DFT results

## monoclinic SrCaSn<sub>2</sub>Te<sub>2</sub>S<sub>2</sub> (P2/m)
vdW-DF2 results
hole effective mass (harmonic mean over directions): 0.309 m0

## trigonal SrMn<sub>2</sub>F<sub>6</sub> (P-31m)
r2SCAN results
remark: doubtful
hole effective mass (harmonic mean over directions): 5.803 m0

## monoclinic Li<sub>2</sub>SiSeS<sub>2</sub> (Cc)
PBEsol results
remark: doubtful
hole effective mass (harmonic mean over directions): 0.671 m0

## rhombohedral ZnMn<sub>2</sub>SnO<sub>6</sub> (R3)
PBEsol results
remark: doubtful: the gap is so narrow that the bands may be inverted
hole effective mass (harmonic mean over directions): 0.594 m0